Computed values

1. the gas-phase ion-pair formation e⁻ + AlCpH → AlH⁺ + Cp⁻ + e⁻: CCSD(T)//ωB97X-D3(BJ) (remark: not checked against measurements) thermochemical threshold Eth(0 K) 8.56 eV
2. F-loss channel forming SFCl⁻ in DEA to gaseous SF2Cl: r2SCAN-D4//ωB97X-D3(BJ) (remark: not checked against measurements) thermochemical threshold Eth(0 K) 0.53 eV
3. gas-phase dissociative ionization e⁻ + AlMe(OH2) → Al(OH2)⁺ + CH3 + 2 e⁻: B2GP-PLYP-D3(BJ)//ωB97X-D3(BJ) (remark: not checked against measurements) thermochemical threshold Eth(0 K) 7.93 eV
4. I-loss channel forming Mn(CO)5⁻ in DEA to gaseous MnI(CO)5: ωB97M-V//ωB97X-D3(BJ) (remark: not checked against measurements; far from the other functionals; the double hybrid and the other functionals disagree) thermochemical threshold Eth(0 K) 0.14 eV